Simulation summary

A Ga atom (bonded to 4 O; 2.60 Å from the defect) at an O vacancy holding one H (charge +1; as H on metal; the missing O was bonded to 1 In, 1 Ga and 1 Zn; nearest metals Zn at 1.9 Å, Ga at 2.0 Å, In at 2.2 Å, Ga at 2.6 Å and Ga at 2.9 Å) in amorphous InGaZnO4 was studied in LAK on r²SCAN geometries (remark: such values missed their lab check; a learned potential made the glass; the sign means little, as η is near 1), where its ⁷¹Ga quadrupolar coupling constant C_Q equals -14.9 MHz.